Computed values

Formula	System	Functional	Remark	Result
clean Ru(0001) surface	reaction Hf(NEtMe)4 → C12H31HfN4* + H* (by C-H scission; Hf(NEtMe)4 = tetrakis(ethylmethylamido)hafnium) at a full inhibitor layer of acetylacetone (enol) (bound by Hacac → C5H7O2* + ½ H2; 2.5 per nm²), lateral cell area: 1.57 nm²	r²SCAN+rVV10	an unconfirmed saddle; the inhibitors move aside, over an unknown barrier	reacting C-H distance at the transition state 1.99 Å; reacting H-Ru distance at the transition state 1.69 Å; reacting C-Ru distance at the transition state 3.62 Å
clean W(110) surface	reaction Hf(MeCp)2Me2 → C14H19Hf* + H* (by C-H scission; Hf(MeCp)2Me2 = dimethylbis(methylcyclopentadienyl)hafnium) at a full inhibitor layer of aniline (bound by aniline → C6H6N* + ½ H2; 2.0 per nm²), lateral cell area: 1.48 nm²	r²SCAN+rVV10	an unconfirmed saddle	reacting C-H distance at the transition state 1.42 Å; reacting H-W distance at the transition state 1.85 Å; reacting C-W distance at the transition state 2.39 Å